{"formula": "MgZnO2", "sg": "Pmc21", "xc": "PBEsol", "lowest optical phonon at the zone centre (negative if imaginary) [cm⁻¹]": 95.59}
{"formula": "AlGaIn2N4", "sg": "No. 115", "xc": "r2SCAN", "lowest optical phonon at the zone centre (negative if imaginary) [cm⁻¹]": 99.06}
{"formula": "CuMgP", "sg": "No. 62", "case": "ε_biax = +2% in the (100) plane", "xc": "PBEsol", "lowest optical phonon at the zone centre (negative if imaginary) [cm⁻¹]": 60.20}
{"formula": "rhombohedral diantimony triselenide", "xc": "PET-MAD-S 1.6+D3(BJ) (machine-learned potential)", "lowest optical phonon at the zone centre (negative if imaginary) [cm⁻¹]": 53.41}
{"formula": "GaInN2", "sg": "No. 26", "case": "uniaxial strain ∥ [010]: +1.5%", "xc": "PBEsol", "lowest optical phonon at the zone centre (negative if imaginary) [cm⁻¹]": 87.01}
{"formula": "wurtzite gallium mononitride", "sg": "No. 186", "case": "+3% biaxial strain parallel to (11-20), zero out-of-plane strain", "xc": "MACE-MPA-0+D3(BJ) (machine-learned potential)", "lowest optical phonon at the zone centre (negative if imaginary) [cm⁻¹]": 136.5}
{"formula": "As2Sn2Sr", "sg": "No. 166", "case": "ε_biax = +0.8% in the (0001) plane", "xc": "PBEsol", "lowest optical phonon at the zone centre (negative if imaginary) [cm⁻¹]": 64.11}
{"formula": "Si2Th3", "sg": "No. 127", "case": "ε_biax = -2% in the (100) plane", "xc": "r2SCAN", "lowest optical phonon at the zone centre (negative if imaginary) [cm⁻¹]": 66.31}
{"formula": "Al2AsP", "sg": "No. 8", "xc": "PBE", "lowest optical phonon at the zone centre (negative if imaginary) [cm⁻¹]": 80.62, "mean electronic relative permittivity": 8.813, "long-wavelength refractive index (mean over directions)": 2.969}
{"formula": "indium orthotantalate", "sg": "No. 115", "xc": "PBEsol", "lowest optical phonon at the zone centre (negative if imaginary) [cm⁻¹]": -66.31}
{"formula": "Cl4CoLi2", "sg": "No. 65", "case": "uniaxial strain ∥ [100]: +1.6%", "xc": "r2SCAN", "lowest optical phonon at the zone centre (negative if imaginary) [cm⁻¹]": -256.8}
{"formula": "Al5As2P2Sb", "sg": "No. 160", "xc": "PET-OMAD-S (machine-learned potential)", "lowest optical phonon at the zone centre (negative if imaginary) [cm⁻¹]": 44.96}
{"formula": "Mg2TiSiO6", "sg": "R3", "xc": "PBE", "lowest optical phonon at the zone centre (negative if imaginary) [cm⁻¹]": 230.5, "mean electronic relative permittivity": 4.053, "long-wavelength refractive index (mean over directions)": 2.013, "birefringence (extraordinary less ordinary index)": -0.197}
{"formula": "AgIn", "sg": "No. 187", "xc": "PET-MAD-S 1.6 (machine-learned potential)", "lowest optical phonon at the zone centre (negative if imaginary) [cm⁻¹]": 70.62}
{"formula": "Ag3Au", "sg": "No. 65", "xc": "PBE", "lowest optical phonon at the zone centre (negative if imaginary) [cm⁻¹]": 62.48}
{"formula": "GeSi7", "sg": "No. 215", "case": "uniaxial strain ∥ [111]: -2%", "xc": "GFN1-xTB (tight binding)", "lowest optical phonon at the zone centre (negative if imaginary) [cm⁻¹]": 96.51}